DFT results

Formula	Space group	Case	Functional	Remark	Result
rhombohedral ordered Sn₀.₁Ge₀.₁Si₀.₈	R3m	-	PET-OMAD-S (machine-learned potential)	without LO-TO splitting	highest zone-center phonon 478 cm-1
ZrNbN2	P-6m2	+4.5% uniaxial strain along [11-20]	DFT (r2SCAN)	-	density of states within about 0.2 eV of the Fermi level 0.426 states/eV per atom; mean Fermi velocity 4.205 10⁵ m/s; energy relative to the unstrained cell 30.29 meV/atom; uniaxial stress, positive in tension 18.44 GPa
orthorhombic Cd₂Hg₂SeSTe₂	Pmm2	in the unit cell of Hg₂Zn₂SeSTe₂	DFT (LDA)	-	mean distance to the nearest neighbour 2.529 Å; mean distance from the Cd site to its 4 nearest neighbours 2.575 Å
orthorhombic CuNi	Pmma	-	LAK	doubtful	density of states within about 0.4 eV of the Fermi level 0.978 states/eV per atom